Calculations on 4H-carborundum (#186) with MACE-MPA-0 (machine-learned potential) yield a lowest ω_opt(Γ) (< 0 if imaginary) of 186.3 cm^-1.

Calculations on TaNb₃N₄ (#25) (+1.5% biaxial strain parallel to (001)) with PET-OMat-S (machine-learned potential) yield a lowest ω_opt(Γ) (< 0 if imaginary) of 163.6 cm^-1.